Calculated properties

Crystal & System & Functional & Remark & Result \\
\hline
amorphous InGaZnO4 & O atom (of those within 4 Å) whose 1s level changes most at an O vacancy (charge +2) & r2SCAN ΔSCF & not checked against measurements; a learned potential made the glass; without the cell's charged background, about 0.2 eV higher per unit of positive charge; some sites include a lasting rearrangement of the glass & average O 1s BE shift for the 6 sites with 3 In and 1 Ga nearest neighbors (vs. the O mean in the defect-free film) 0.21 eV; average O 1s BE shift for the 4 sites with 3 In and 1 Zn nearest neighbors (vs. the O mean in the defect-free film) 0.21 eV; average O 1s BE shift for the 6 sites with 1 In and 2 Ga nearest neighbors (vs. the O mean in the defect-free film) 0.54 eV; O 1s XPS binding-energy shift from the element's average in the defect-free film (mean over the 6 sites with a bonding environment of 1 In, 1 Ga and 1 Zn) 0.32 eV; O 1s XPS binding-energy shift from the element's average in the defect-free film (mean over the 9 sites with a bonding environment of 1 In, 1 Ga and 2 Zn) 0.63 eV; average O 1s BE shift for the 3 sites with 1 In and 2 Zn nearest neighbors (vs. the O mean in the defect-free film) -0.11 eV \\
Ta(NMe2)5 adsorbed on α-cristobalite SiO2(101) with 4.9 single silanols per nm² & coverage 0.61 per nm², reacted: TaC10H31N5 (with H from the surface, on O) & rev-vdW-DF2//r2SCAN+rVV10 & the same calculation in r2SCAN+rVV10 missed its lab check; other products may be lower & energy change on reactive adsorption of the gas-phase molecule (negative if exothermic) -1.62 eV \\